single gas-phase pair of neutral Sn and Lu atoms, lowest state found, head-on (180° c.m. scattering), c.m. energies by scalar-relativistic Hartree-Fock (remark: not checked against measurements) -> minimum internuclear distance at a collision energy of 1000 eV 0.732 Å, minimum internuclear distance at a collision energy of 3000 eV 0.538 Å